## Ca$_{2}$RhZn$_{3}$ (P6$_{3}$/mmc)
HSE06 results
computed band gap: 0.00 eV

## 1T-ZrTe2 (P-3m1), Ca substituting for Zr, 1 in 9
vdW-DF-cx results
remark: doubtful
density of states within about 0.4 eV of the Fermi level: 0.310 states/eV per atom

## MgAg$_{2}$GeO$_{4}$ (I$\bar{4}$), Ga$_{Mg}$, substitution level 1/4
HSE06 results
computed widest gap near the Fermi level: 1.681 eV
computed gap between filled and empty levels: 0.000 eV

## Pt$_{2}$PdAu$_{9}$ (P4/mmm), Cu$_{Au}$ (site 2 of 4), substitution level 1/18
PBEsol results
density of states within about 0.4 eV of the Fermi level: 0.450 states/eV per atom

## ScOsGe (P$\bar{6}$2m), (10$\bar{1}$0) surface plane, 12.0 Å thick layer
PBEsol results
density of states within about 0.2 eV of the Fermi level: 0.508 states/eV per atom

## InAsS$_{4}$ (I$\bar{4}$), Cd$_{In}$, substitution level 1/5
r²SCAN results
remark: doubtful: the moment doesn't fit the electron count, so bands are partly filled on this k-mesh
computed widest gap near the Fermi level: 2.206 eV
computed gap between filled and empty levels: 0.000 eV

## CsTlIn$_{2}$I$_{4}$ (P2/m), Rb$_{Cs}$, substitution level 1/4
PBEsol results
substitution energy: 0.03 eV

## Ru$_{2}$Co$_{3}$ (Immm)
r²SCAN results
density of states within about 0.2 eV of the Fermi level: 0.858 states/eV per atom
spin polarisation near the Fermi level: -42.48 %
largest spin moment on one atom: 1.995 μB

## MnCoPd$_{2}$Ni$_{6}$ (C2)
MACE-MPA-0 (machine-learned potential) results
transverse speed of sound in a polycrystal: 2.928 km/s
elastic Debye temperature: 423.3 K

## Nb$_{2}$Mo$_{3}$S$_{7}$Se$_{3}$ (Cm), S$_{Mo}$[0] (next to 4 S and 2 Se), pure-element reservoirs, 45-atom supercell
TM results
remark: doubtful: it includes the strain energy of another functional's geometry
defect formation energy: 4.89 eV

## Sb$_{2}$SnTe$_{5}$ (P1)
r2SCAN+D3(BJ) results
energy of formation: -0.04 eV per atom

## Zr4PdAu (P4/mmm)
PET-MAD-S 1.6 (machine-learned potential) results
remark: without LO-TO splitting
top optical phonon: 213 cm⁻¹

## InAl$_{2}$NAs$_{2}$ (Cm), S$_{N}$, substitution level 1/6
HSE06 results
substitution energy: -0.73 eV

## fergusonite YNbO$_{4}$, Ba$_{Nb}$, substitution level 1/4
SevenNet-l3i5 (machine-learned potential) results
remark: doubtful
substitution energy: 7.80 eV

## Fe5Si (Cmmm), Sn substituting for Si, 1 in 6
PBEsol results
lattice constant a: 2.818 Å
lattice constant b: 11.88 Å
lattice constant c: 3.910 Å
mean distance from the doped site to its 8 nearest neighbours: 2.524 Å
change in volume per atom: 2.512 %

## HfZr2STe5 (Cm), sheet, 1 layer
PET-OMat-S (machine-learned potential) results
remark: doubtful: it includes the strain energy of another functional's geometry
energy of formation: -0.99 eV per atom